First-principles data

Crystal & Symmetry & Functional & Result \\
\hline
Mn2CoAs2 & P2_1/m, No. 11 & r2SCAN & ΔH_f -0.29 eV atom⁻¹ \\
RbOsO3F3 & R3, No. 146 & HSE06 & calculated smallest direct gap 4.29 eV \\
CsTc2Br9 & P-6m2, No. 187 & r²SCAN+rVV10 & calculated band gap 1.67 eV \\
Re2H & P-3m1 & PBE & calculated band gap 0.00 eV \\